{"formula": "bare Ru(10-10) vs. amorphous Si3N4, NH2 and NH densities 4.3 and 4.3 nm⁻²", "case": "initial uptake of MoF6 with no inhibitor, at 10 Pa precursor", "xc": "transition-state theory on optB88-vdW//r²SCAN+rVV10 (no better than guessing on published processes)", "remark": "r2SCAN+rVV10 missed its lab check on sticking probabilities; first steps on ideal surfaces, not a film's selectivity; one patch of a glass that a learned potential made; the limits are for a further step that takes 1 s or no time; the slab has a lower form; this approach missed its lab check on selectivity; uptake on Ru(10-10) may be too high", "lower limit of log10 of the uptake rate on Ru(10-10) over that on Si3N4 (550 °C)": 1.4, "upper limit of log10 of the uptake rate on Ru(10-10) over that on Si3N4 (550 °C)": 2.4}